Calculated properties

Crystal & Space group & Case & Theory & Remark & Result \\
\hline
Σ7 (111) twist grain boundary in diamond-cubic Si & - & - & PBEsol & not checked against measurements; the cut leaves faces that lie above the crystal's plain ones; may depend on the cell's size & work of separation 2.64 J/m² \\
bare Ru(0001) & - & tricarbonyl(trimethylenemethane)ruthenium adsorbed on a full inhibitor layer of 1-hexyne (bound by BuCCH → C6H9* + ½ H2; 6.3 per nm²), less one molecule per cell,, 1.57 nm² cell & rev-vdW-DF2//r²SCAN+rVV10 & not checked against measurements & molecular adsorption energy (negative if bound) -0.36 eV \\
AlN(0001), with NH2 on three in four of the top Al atoms and NH3 on the rest & - & reaction N-H* + Ru(EtCp)2 → N-Ru(EtCp)* + EtCpH (Ru(EtCp)2 = bis(ethylcyclopentadienyl)ruthenium), 1.00 nm² cell & HSE06-D3(BJ)//r²SCAN+rVV10 & r2SCAN+rVV10 missed its lab check on barriers; a lower path may exist; crowded by its periodic images; the polar slab has an unscreened field & activation barrier (from the adsorbed state) 3.73 eV \\
Al6Ru & Cmcm, No. 63 & geometry optimized at the r²SCAN level, axis convention b < a < c & PBEsol & - & ballistic conductance per area (across the (111) plane) 0.324 ×10¹⁵ S/m² \\
one Li atom on free-standing pristine monolayer h-BN, at 6% biaxial tension & - & where it lands & r²SCAN+rVV10 & - & Bader charge of Li 0.20 e; Hirshfeld moment of Li 0.73 μB; net spin moment 1 μB; shortest Li-N distance 2.37 Å \\
baddeleyite-type HfO2 & - & Mo_i defect, charge +3, spin 1/2, about C1 symmetry, nucleus: O with 3 Hf at 2.12 to 2.38 Å and 1 Mo at 2.15 Å, 2.15 Å from the atom with the most spin & HSE06 & - & principal ¹⁷O hyperfine value (smallest in size) 1.76 MHz; principal ¹⁷O hyperfine value (middle in size) 4.42 MHz; principal ¹⁷O hyperfine value (largest in size) -7.81 MHz; core-polarization part of the isotropic ¹⁷O hyperfine coupling 1.46 MHz \\
an adlayer of SiH on Rh(211) & - & 1.07 nm² cell & r²SCAN+rVV10//rev-vdW-DF2 & at best metastable in rev-vdW-DF2; the slab's lower magnetic state isn't used & mean formation energy per adsorbate (16.9 per nm², against SiH4(g) and H2(g)) -1.33 eV \\
interstitial oxygen in amorphous indium gallium zinc oxide (In:Ga:Zn = 1:1:2) & - & at a site where it rests at charge 0 as a peroxide ion, with O bonded to Ga at 1.97 Å, Ga at 2.05 Å, and O bonded to Ga at 1.92 Å, Zn at 1.95 Å, Fermi level at the conduction band minimum, against ½O2 & HSE06 & a learned potential made the glass; not checked against measurements, and a related check on crystals missed; a single hole may be bound too weakly; one site in one model; includes a lasting rearrangement of the glass & formation energy (charge -1) 0.47 eV \\
vacancy-compensated Ca-doped Pca2₁ HfO2, Ca on 3.12% of cation sites and vacancies on 1.56% of O sites & - & (111) film, -3% biaxial strain, Hf31CaO63 SQS cell, single domain, axis 1 = long axis, axis 3 ∥ P (fluorite reference) & PBEsol & not checked against measurements & elastic constant C11 431 GPa; elastic constant C22 401 GPa; elastic constant C33 382 GPa; elastic constant C23 139 GPa; elastic constant C13 148 GPa; elastic constant C12 185 GPa \\
amorphous TiO2 with 4.1×10¹⁴ OH/cm² & - & HfCl4 adsorbed on a full inhibitor layer of (dimethylamino)trimethylsilane (bound by SiMe3(NMe2) + H* → SiC3H9* + C2H7N; 3.4 per nm²), less one molecule per cell,, lateral cell area: 1.46 nm² & transition-state theory on r²SCAN+rVV10 & not checked against measurements; one patch of a glass that a learned potential made; with estimated vibrations & Arrhenius activation energy of molecular desorption (250 °C) 1.81 eV; log10 of the prefactor of molecular desorption in s⁻¹ (250 °C) 18.5; log10 of the rate constant of molecular desorption in s⁻¹ (150 °C) -3.1; log10 of the rate constant of molecular desorption in s⁻¹ (250 °C) 1.0; log10 of the rate constant of molecular desorption in s⁻¹ (350 °C) 3.8 \\
gaseous Cu(NEtMe)⁺ & - & cation of: (ethylmethylamido)copper & ωB97M-V//ωB97X-D3(BJ) & - & ground-state spin multiplicity 2 \\
SiClBr + Cl⁺ + 2e⁻ channel in the electron ionization of gas-phase SiCl2Br & - & - & PBE0-D3(BJ)//ωB97X-D3(BJ) & not checked against measurements & thermochemical threshold energy at 0 K 15.97 eV \\